Simulation summary

Calculations on LaYCo4P4 (C2/m) (ε_biax = +2% in the (001) plane, all other strains zero) with DFT (PBE) yield a ⟨dNN⟩ of 2.409 angstrom, a shortest Co–neighbor distance in the first coordination shell of 2.220 angstrom and a maximum first-shell Co–neighbour separation r_max of 2.296 angstrom.
With DFT (r2SCAN), we obtain for ordered Ga0.5Al0.5N (Pmc2_1) (-1% strain applied along the [010] axis) a harmonic average of the effective mass of holes over crystal directions of 0.636 m_e, an E_strained − E_unstrained of 1.099 meV/atom and a uniaxial stress (+ tensile, − compressive) of -3.226 GPa.
Calculations on MoV4C5 (R-3m) (under 8 GPa pressure) with DFT (r2SCAN) yield a calculated bandgap of 0.00 eV.
With DFT (r2SCAN), we obtain for B2NAs (P-6m2) (on the lattice of B2NP) a mean density of states in a window of roughly ±0.2 eV centred on EF of 0.010 states/eV per atom.
Calculations on LaPt3B (P6/mmm) with DFT (PBEsol) yield a calculated bandgap of 0.00 eV.
With DFT (PBE), we obtain for MgCdZn2O4 (P3m1) ((0001) plane strained biaxially by +0.75%) an E_strained − E_unstrained of 0.685 meV/atom and a mean biaxial stress (tension positive) of 1.229 GPa.
With PET-OMat-S (machine-learned potential), we obtain for GaAl2N3 (Cmcm) a ΔHf of -0.97 eV atom⁻¹.
Calculations on SnMgO2 (P4mm) with optB88-vdW yield a cell volume per atom of 18.2 Å3/atom.
With DFT (PBE), we obtain for molybdenum (Im-3m) a crystallographic density Dx of 10.08 g/cm3, a ⟨dNN⟩ of 2.738 angstrom, a lattice parameter a of 3.162 angstrom and an avg. NN distance at the Mo site (8 neighbors) of 2.738 angstrom. As measured, it has a density of 10.22 g/cm³ (bcc, 293 K) and a = 3.15 Å.
Calculations on Cd2HgTe3 (I-4m2) (ε_biax = -2.4% in the (001) plane, all other strains zero) with PET-OMAD-S (machine-learned potential) yield a lowest zone-center optical phonon frequency (negative if imaginary) of 14.02 cm-1.
With PET-OMAD-S (machine-learned potential), we obtain for Sc2PtCdZn2 (Amm2) a cell volume per atom of 17.3 Å3/atom.
Calculations on B2 iron monoaluminide ((001) plane strained biaxially by -2%) with DFT (PBEsol) yield a net magnetization of 0.36 μB per atom.